First-principles data

## adsorbed SiF2I on the silicon-terminated (210) surface of HfSi (indexed with b < c < a)
r2SCAN+rVV10//rev-vdW-DF2 results
remark: the same calculation in rev-vdW-DF2 missed its lab check
formation energy ΔEf with respect to gaseous HF, SiH4, HI and H2: -5.02 eV

## AlHCl on θ-CuAl2(101), Al/Cu termination
r2SCAN+rVV10//rev-vdW-DF2 results
remark: the same calculation in rev-vdW-DF2 missed its lab check
reaction energy for formation from Al(s) and HCl(g): -1.71 eV

## Rh(CH2CHCHCH)Cp adsorbed on Rh(100)
optB88-vdW//rev-vdW-DF2 results
remark: the same calculation in rev-vdW-DF2 missed its lab check; an adsorbate's ring lies on the surface, and has nearly left its metal
formation energy with Rh(s), CH4(g) and H2(g) as reference states: 7.24 eV

## SiH3 adsorbed on Mo(321) precovered with 5.4 Si per nm², 1.11 nm² cell
RPBE//rev-vdW-DF2 results
remark: the same calculation in rev-vdW-DF2 missed its lab check on clean surfaces; an adsorbed state may be short-lived
formation energy relative to SiH4(g) and H2(g): -1.29 eV
adsorption energy difference from the bare surface (positive if weaker): 0.60 eV